Calculated properties

[r2SCAN+U] Rb2NaCoF6 (rubidium sodium cobalt fluoride) [#71]: V_zz(Rb) = -0.59 ×10²¹ V/m², Rb-site field-gradient asymmetry parameter = 0.66, size of the Rb NMR quadrupolar coupling C_Q = 1.92 MHz, highest Rb NQR frequency = 1.02 MHz, V_zz(Na) = -0.149 ×10²¹ V/m², Na-site field-gradient asymmetry parameter = 0.29
[r2SCAN] Li3Sn2 intermetallic [#11]: Li–Li nearest-neighbor distance = 2.86 Å, nearest-neighbour bond length d(Li–Sn) = 2.89 Å, Sn–Sn nearest-neighbor distance = 2.96 Å
[r2SCAN] Y4TeSeS2 [#10] (remark: metallic, and in good metals electrons carry most of the heat): ratio of bulk modulus to shear modulus = 1.95, speed of longitudinal sound waves = 5.05 km/s, transverse sound velocity = 2.79 km/s, Debye-averaged speed of sound = 3.11 km/s, Debye temperature = 321 K, κ_min = 0.71 W/m·K
[r2SCAN+SOC] C14H19NO2 [#4]: valence-band spin splitting = 0.00 meV, conduction-electron spin splitting = 0.00 meV
[r2SCAN+rVV10 shifted to the HSE06 gap] LiTlCa2Cl6 (lithium thallium calcium chloride) [#146]: n(E ⊥ c) at 589 nm = 1.80, c-axis refractive index at 589 nm = 1.78
[r2SCAN+rVV10] Ba3AsP [P21/c]: n(Ba 5p) per atom summed over filled states = 6.0, VBM-referenced center of mass of the occupied Ba 5p partial DOS = -13.58 eV, n(As 4s) per atom summed over filled states = 1.8, VBM-referenced center of mass of the occupied As 4s partial DOS = -8.96 eV, n(As 4p) per atom summed over filled states = 5.0, VBM-referenced center of mass of the occupied As 4p partial DOS = -1.03 eV
[HSE06] Tl2O [R-3m]: computed minimum vertical gap between the valence and conduction bands = 1.13 eV, computed band gap in the presence of spin-orbit coupling = 0.90 eV, computed lowest direct energy gap with spin–orbit effects = 1.02 eV
[r2SCAN+rVV10] La5GeS4 [#87]: imaginary part of the interband dielectric function at 0.5 eV = 19, imaginary part of the interband dielectric function at 0.75 eV = 6.0, imaginary part of the interband dielectric function at 1 eV = 2.8, imaginary part of the interband dielectric function at 1.25 eV = 2.3, imaginary part of the interband dielectric function at 1.5 eV = 4.0, imaginary part of the interband dielectric function at 2 eV = 5.4
[r2SCAN] V8Pt intermetallic [#139]: plasma frequency = 4.60 eV, Fermi-surface rms average of v_F = 3.35 ×10⁵ m/s, figure of merit ρ_0λ = 8.38 ×10⁻¹⁶ Ω m², plasma frequency along the direction where it is lowest = 4.04 eV, largest principal value of ω_p = 5.57 eV, product of bulk resistivity and mean free path (ρ_0λ) along the optimal axis = 5.49 ×10⁻¹⁶ Ω m²
[GW (G₀W₀@r2SCAN)] MgCdSi2As4 [I-4]: computed minimum vertical gap between the valence and conduction bands = 2.12 eV, spectral weight of the quasiparticle peak at the VBM = 0.77, quasiparticle renormalization factor Z at the CBM = 0.79, computed band gap in the presence of spin-orbit coupling = 2.04 eV, computed lowest direct energy gap with spin–orbit effects = 2.07 eV
[r2SCAN] AgBSe2 [#122]: bulk modulus = 78.1 GPa
[r2SCAN+rVV10] CsTlPuTe3 (cesium thallium plutonium telluride) [#11]: n(Pu 5f) per atom summed over filled states = 5.3, occupied Pu 5f band center relative to the Fermi level = -1.24 eV, n(Te 5s) per atom summed over filled states = 1.7, occupied Te 5s band center relative to the Fermi level = -10.41 eV, n(Te 5p) per atom summed over filled states = 4.4, occupied Te 5p band center relative to the Fermi level = -1.84 eV